Simulation summary

- La4CuAg (space group P4/mmm): r2SCAN meta-GGA bulk elastic modulus 39 GPa
- K2B12H12 (space group Fm-3): r2SCAN meta-GGA bulk elastic modulus 13 GPa
- CrB-type scandium monosilicide: r2SCAN meta-GGA bulk elastic modulus 107 GPa
- Ca3PdAl3 (space group C2/m): r2SCAN meta-GGA bulk elastic modulus 45 GPa
- Zr6NbBi2 (space group P-62m): r2SCAN meta-GGA bulk elastic modulus 101 GPa
- Mg3Ga4Al (space group Pmma): r2SCAN meta-GGA bulk elastic modulus 56 GPa
- Zr2Rh (space group I4/mcm): r2SCAN meta-GGA bulk elastic modulus 121 GPa
- Y6BiO12 (space group R-3): r2SCAN meta-GGA bulk elastic modulus 153 GPa
- SrTaO3 (space group Pnma): r2SCAN meta-GGA bulk elastic modulus 182 GPa
- Li2MnP2O7 (space group P21/c): r²SCAN+U bulk elastic modulus 76 GPa
- ZnTi2Sn2O7 (space group C2/c): r²SCAN+rVV10 bulk elastic modulus 34 GPa
- La4ScGa5 (space group P4/mmm): r2SCAN meta-GGA bulk elastic modulus 60 GPa